{"formula": "free pair of neutral neon and phosphorus atoms", "case": "lowest-energy electronic solution found, classical scattering integral over the repulsive part of the pair potential, energy as E_CM", "xc": "scalar-relativistic Hartree-Fock", "remark": "not checked against measurements", "momentum transfer cross-section σ_mt at a collision energy of 100 eV [Å²]": 2.22, "momentum transfer cross-section σ_mt at a collision energy of 300 eV [Å²]": 1.29, "momentum transfer cross-section σ_mt at a collision energy of 1000 eV [Å²]": 0.548, "momentum transfer cross-section σ_mt at a collision energy of 3000 eV [Å²]": 0.218}
{"formula": "free pair of neutral aluminum and phosphorus atoms", "case": "lowest-energy electronic solution found, classical scattering integral over the repulsive part of the pair potential, energy as E_CM", "xc": "scalar-relativistic Hartree-Fock", "remark": "not checked against measurements", "momentum transfer cross-section σ_mt at a collision energy of 100 eV [Å²]": 2.79, "momentum transfer cross-section σ_mt at a collision energy of 300 eV [Å²]": 1.47, "momentum transfer cross-section σ_mt at a collision energy of 1000 eV [Å²]": 0.677, "momentum transfer cross-section σ_mt at a collision energy of 3000 eV [Å²]": 0.267}
{"formula": "free pair of neutral neon and rhenium atoms", "case": "lowest-energy electronic solution found, classical scattering integral over the repulsive part of the pair potential, energy as E_CM", "xc": "scalar-relativistic MP2", "remark": "not checked against measurements", "momentum transfer cross-section σ_mt at a collision energy of 100 eV [Å²]": 3.33, "momentum transfer cross-section σ_mt at a collision energy of 300 eV [Å²]": 1.97}
{"formula": "free pair of neutral cobalt and arsenic atoms", "case": "lowest-energy electronic solution found, classical scattering integral over the repulsive part of the pair potential, energy as E_CM", "xc": "scalar-relativistic ωB97M-V", "remark": "not checked against measurements", "momentum transfer cross-section σ_mt at a collision energy of 100 eV [Å²]": 3.60, "momentum transfer cross-section σ_mt at a collision energy of 300 eV [Å²]": 2.29, "momentum transfer cross-section σ_mt at a collision energy of 1000 eV [Å²]": 1.23, "momentum transfer cross-section σ_mt at a collision energy of 3000 eV [Å²]": 0.618}